Computed values

We ran hybrid DFT (HSE06) on AgCuIn<sub>2</sub>S<sub>4</sub> in No. 82 and found that its maximum directional lattice thermal conductivity κ<sub>lat</sub> at T = 300 K (BTE with HSE06 force constants) is 3.29 W/mK.
We ran DFT (r2SCAN) on O<sub>4</sub>Pt<sub>3</sub>Sr in No. 223 and found that its bulk modulus K is 199 GPa.
We ran B3LYP on NaO<sub>16</sub>ScTi<sub>7</sub> in No. 25 and found that its electronic contribution to the dielectric constant is 3.73, its lowest Γ-point optical vibrational wavenumber is 58 1/cm and its maximum phonon frequency ω<sub>max</sub> at Γ (with NAC) is 870 1/cm.
We ran DFT (r2SCAN) on a (111)-oriented surface of AuLiZn<sub>2</sub> in No. 225 and found that its vacuum work function is 3.4 eV.
We ran DFT (r2SCAN) on BaI<sub>2</sub>O<sub>6</sub> in No. 15 and found that its cell volume per atom is 19 Å³ per atom.
We ran DFT (r2SCAN) on Fe<sub>2</sub>Ir<sub>2</sub>SiTi<sub>2</sub>Zn in No. 99 and found that its formation energy from the elements is -0.6 eV/atom.
We ran Boltzmann equation in PET-OMat, on a structure that the potential relaxed and DFT didn't on MnPt3O6 in Cmmm (temperature: 300) and found that its MLIP-BTE fraction of phonon thermal conductivity arising from intermode tunneling at 300 K is 0.51 %, its Γ<sub>4ph</sub>/Γ<sub>total</sub> of heat-carrying modes (300 K, BTE, ML potential) is 6.0 %, its cutoff MFP giving half of the total lattice thermal conductivity at 300 K by the BTE with a machine-learned force field is 119.2 nm, its lattice thermal conductivity along the a axis at 300 K from the Boltzmann transport equation with a machine learning interatomic potential is 31.34 W/mK, its bb component of the lattice thermal conductivity tensor at 300 K (BTE with MLIP force constants) is 22.70 W/mK and its lattice thermal conductivity κ<sub>L</sub> in the c direction at 300 K from the phonon BTE with a machine learning interatomic potential is 40.39 W/mK.
We ran DFT-PBEsol on CoCuNi<sub>2</sub>Si<sub>4</sub> in No. 166 and found that its calculated density is 5.99 g/cm3, its decomposition energy (negative if stable) is 53 meV atom⁻¹ and its density of states at the Fermi level is 0.30 per eV per atom.